First-principles data

monoclinic Cu5NiPt4 [No. 12]
functional: DFT-r2SCAN
volume: 13.1 A^3/atom